First-principles data

L21 Fe2CoGa / PBE / average DOS within approximately ±0.2 eV of the Fermi level 1.121 states/eV per atom / Fermi-surface average of vF 2.789 10⁵ m/s / spin polarization ratio near the Fermi energy -59.91 % / max. atomic spin moment ms 2.214 μB